MnP-type molybdenum monoarsenide (space group Pnma, orthorhombic) by PBE -> formation energy -0.23 eV per atom
YZn2SbO6 (space group R3, rhombohedral) by HSE06 -> net magnetic moment 0.00 μB per atom
NbP5O15 (space group P1, triclinic) by r2SCAN -> density 2.80 g/cm³, energy above competing phases 48 meV/atom, cohesive energy 5.41 eV/atom
lithium cyanamide (space group I4/mmm, tetragonal) by r²SCAN+D4 -> net magnetic moment 0.00 μB per atom
ScBC (space group P63/mmc) by r2SCAN -> density 4.20 g/cm³, cohesive energy 6.60 eV/atom, states at Fermi level 0.116 per eV per atom
molybdenum dioxide (space group Pbcn, orthorhombic) by r2SCAN -> energy above competing phases 52 meV/atom, states at Fermi level 0.28 per eV per atom
SrHfSeS2 (space group Pnma, orthorhombic) by r²SCAN+rVV10 -> volume 23.6 Å³ per atom
PtGaGe (space group Pnma), wavelength: 633, thickness: 10 by PBEsol -> chroma C* 3, share of sunlight that a flat surface absorbs 33 %, transmittance of daylight through a film 10 nm thick 26 %, width of the hyperbolic range of photon energy 0.00 eV, contrast of the reflectance between polarisations at 633 nm 3 points